SevenNet-0 (machine-learned potential) run on TaW₃ [P2/m] finished: heat of formation = -0.19 eV per atom
rev-vdW-DF2 run on GeSc₂Te₄ [I4̄m2] finished: heat of formation = -0.93 eV per atom
r2SCAN+D3(BJ) run on HfSn₂S₅Se [P3m1] finished: heat of formation = -0.99 eV per atom
GGA-PBE run on cubic zirconium(IV) oxide finished: heat of formation = -3.38 eV per atom; vs measured: ZrO2 (monoclinic, P21/c): formation enthalpy = -1100.6 kJ/mol (298 K)
GGA-PBE run on Zr2MnGeSi3 [Cmcm] finished: heat of formation = -0.58 eV per atom
GGA-PBE run on InAlO₃ [R3] (remark: doubtful: it includes the strain energy of another functional's geometry) finished: heat of formation = -2.13 eV per atom
LDA run on Rh3Pb2S2 [R-3m] finished: heat of formation = -0.47 eV per atom
PET-MAD-S 1.6 (machine-learned potential) run on ordered In₀.₅Ga₀.₅As [Cm] finished: heat of formation = -0.39 eV per atom